Computed values

| compound | symmetry | theory | isotropic Eliashberg Tc (r2SCAN) [K] |
|---|---|---|---|
| Ti2NbAlC2 | P63/mmc | isotropic Eliashberg theory in r2SCAN | 0.0 |
| Ti4N3 | C2/m | isotropic Eliashberg theory in r2SCAN | 0.6 |
| WIrPt | Imm2 | isotropic Eliashberg theory in r2SCAN | 1.2 |
| ScNbC2 | R-3m | isotropic Eliashberg theory in r2SCAN | 0.0 |
| TiV2C3 | C2/m | isotropic Eliashberg theory in r2SCAN | 9.2 |
| Ti2V2C3 | Cmmm | isotropic Eliashberg theory in r2SCAN | 0.0 |
| Pd3BH | R3c | isotropic Eliashberg theory in r2SCAN | 0.5 |
| Ac3ThBi4 | R-3m | isotropic Eliashberg theory in r2SCAN | 0.0 |